First-principles data

Q: What does PBEsol give for the (010) facet of zirconium titanium nitride (ZrTi2N3) [Immm] (4.4 Å film)?
A: The mean NN distance is 2.089 Å, the extent of the slab's atomic coordinates along the surface normal is 2.287 Å and the smallest interatomic separation is 2.060 Å.

Q: What does PET-OMat-S (machine-learned potential) give for the (010) facet of intermetallic Fe2Ni [Immm] (6.8 Å film)?
A: The surface energy is 2.40 J/m^2.